Simulation summary

- Zr-Bi compound Zr5Bi3 (space group P63/mcm, hexagonal): r2SCAN mean field temperature 115 K, Curie Weiss temperature 115 K, magnon bandwidth 182 meV